With r2SCAN+rVV10, we obtain for B2H6(ads) on clean Pt(111) (coverage 0.94 per nm², reacted: split into B2H3 (on Pt) and 3 × H (on Pt), 4 B-H bonds opened) a shortest B_ads–Pt_surf bond distance of 2.09 angstrom and a shortest H_ads–Pt_surf bond distance of 1.83 angstrom.